Task: estimate the r²SCAN+U result for Ba5Y8Mn4O21 (I4/m).
Answer: net spin moment 0.00 μB/atom

Task: estimate the r²SCAN result for titanium disilicide (TiSi$_2$) (#139).
Answer: largest local moment 0.27 μB, J$_s$ 0.00 T, abs((N_↑ − N_↓)/(N_↑ + N_↓)) at E$_F$ 0.00 % and energetic preference for ferromagnetism over the lowest-lying alternative ordering -6 meV per magnetic atom

Task: estimate the r²SCAN result for ZrCoNiGaAl4 (I4mm).
Answer: mass density 5.56 g/cm³, decomposition energy ΔE$_d$ (compound minus competing phases) 8 meV per atom, cohesion energy 4.62 eV per atom and Fermi-level density of states 0.31 per eV per atom

Task: estimate the r²SCAN result for a H interstitial defect in Nd$_3$Au$_3$Sb$_4$ (#220) (remark: 4f moments left out).
Answer: binding energy E$_b$ of one inserted H atom -1.21 eV, relaxation volume of one H interstitial 6.3 Å3 and ΔM$_{tot}$ of the cell on adding one H atom 0.00 μB